When Zr2AgIn in P4/mmm is calculated with HISS, the density of electronic states g(E) within roughly 0.2 eV on either side of the Fermi level is 0.723 states/eV per atom and the Fermi-surface average of vF is 3.726 10⁵ m/s.

When Cs3FI2 in #164 is calculated with SevenNet-0 (machine-learned potential) (remark: doubtful: it relaxed to a cell whose proportions differ from the given one's by over 8%), the softest optical mode frequency at q = 0 (negative if unstable) is 26.65 cm-1.

When YZrB4 in #191 (2 + 2 superlattice) is calculated with HSE12s, the average volume per atom is 11.0 Å3/atom.

When AlTaO4 in Cmmm is calculated with MACE-MPA-0 (machine-learned potential), the ΔEf is -3.06 eV per atom.

We ran DFT-r2SCAN on K4OBrI in #107 and found that its softest optical mode frequency at q = 0 (negative if unstable) is 47.10 cm-1.

We ran DFT-r2SCAN on HgGaAlTe2SSe in #1 and found that its mean interatomic distance between tellurium and its 3 nearest neighbouring atoms is 2.680 Å.

We ran LDA (VWN) on TiPdNiAl in #216 and found that its density of electronic states g(E) within roughly 0.2 eV on either side of the Fermi level is 0.866 states/eV per atom and its Fermi-surface average of vF is 2.920 10⁵ m/s.

When SnFe3Ge2 in #191 (-1.5% uniaxial strain along [11-20], other dimensions held) is calculated with DFT-PBEsol, the softest optical mode frequency at q = 0 (negative if unstable) is 86.73 cm-1.

When Ca2AuAg in #123 is calculated with BLYP, the ΔEf is -0.75 eV per atom.

We ran DFT-PBEsol on Rb2AcYTe4 in #10 and found that its calculated electronic band gap is 1.42 eV.

We ran PET-OMAD-S (machine-learned potential) on HfAuZnIn in #216 and found that its average volume per atom is 18.2 Å3/atom.

We ran r2SCAN-L on Ba2NiSbO6 in #225 and found that its ΔEf is -2.05 eV per atom.